First-principles data

| crystal | space group | method | result |
|---|---|---|---|
| Mg3Ir5B2 | P4/mbm | DFT-r2SCAN | B quadrupolar asymmetry parameter ηQ 0.13 |
| NiIr3 | Imm2 | DFT-r2SCAN | Ni quadrupolar asymmetry parameter ηQ 0.15 |
| HgAl2GeI8 | C2/m | r2SCAN+rVV10 | Ge quadrupolar asymmetry parameter ηQ 0.12 |
| MnIr3 | Pmmm | DFT-r2SCAN | Mn quadrupolar asymmetry parameter ηQ 0.20 |
| FeRu3Ir4 | C2/m | DFT-r2SCAN | Fe quadrupolar asymmetry parameter ηQ 0.27 |
| CaYB | Cmcm | DFT-r2SCAN | Ca quadrupolar asymmetry parameter ηQ 0.67; highest-frequency Ca NQR line 0.549 MHz; Y quadrupolar asymmetry parameter ηQ 0.34 |
| C10H8Br2HgN2S2 | C2/c | r2SCAN+rVV10 | N quadrupolar asymmetry parameter ηQ 0.18; electric field gradient (EFG) Vzz at mercury nuclei -28.5 ×10²¹ V/m²; Hg quadrupolar asymmetry parameter ηQ 0.12 |
| TlNiAu2O6 | C2/c | r2SCAN+U | Ni quadrupolar asymmetry parameter ηQ 0.16 |
| AgCuHgSiS4 | I-4 | DFT-r2SCAN | Hg quadrupolar asymmetry parameter ηQ 0.00; magnitude of the Hg quadrupole coupling constant 186 MHz; highest-frequency Hg NQR line 92.8 MHz; electric field gradient (EFG) Vzz at silicon nuclei -0.24 ×10²¹ V/m² |
| La8S | P-62m | DFT-r2SCAN | S quadrupolar asymmetry parameter ηQ 0.00 |
| ScHfAu6 | C2/m | DFT-r2SCAN | Hf quadrupolar asymmetry parameter ηQ 0.38 |
| MnRhPdPt | Pmmm | DFT-r2SCAN | Mn quadrupolar asymmetry parameter ηQ 0.04 |
| Sr8RhAu2In | P2/m | DFT-r2SCAN | Rh quadrupolar asymmetry parameter ηQ 0.02; electric field gradient (EFG) Vzz at gold nuclei 6.01 ×10²¹ V/m²; Au quadrupolar asymmetry parameter ηQ 0.17; magnitude of the Au quadrupole coupling constant 79.5 MHz; highest-frequency Au NQR line 39.9 MHz |
| MoFePt6 | P4/mmm | DFT-r2SCAN | Mo quadrupolar asymmetry parameter ηQ 0.72; Fe quadrupolar asymmetry parameter ηQ 0.13 |
| HfAu4Ga | Cmmm | DFT-r2SCAN | Hf quadrupolar asymmetry parameter ηQ 0.10 |
| LaAu9Zn3 | C2/m | DFT-r2SCAN | La quadrupolar asymmetry parameter ηQ 0.54 |